Simulation summary

crystal & space group & system & theory & result \\
\hline
Mg$_4$IrNiIn$_2$ & P-6m2 & - & r2SCAN & density of states N(E) averaged over approximately E$_F$ ± 0.2 eV 0.531 states/eV per atom; modulus of rigidity (Hill average) 31.23 GPa; E$_{VRH}$ 83.16 GPa; stiffness matrix element C11 149.3 GPa; stiffness matrix element C12 93.21 GPa; stiffness matrix element C13 38.82 GPa \\
Ni3In2Bi & P6/mmm & +2.25% biaxial strain in the (0001) plane, other dimensions held & r2SCAN & density of states N(E) averaged over approximately E$_F$ ± 0.2 eV 0.724 states/eV per atom; strain energy per atom 13.63 meV/atom; average in-plane stress (tensile positive) 5.305 GPa \\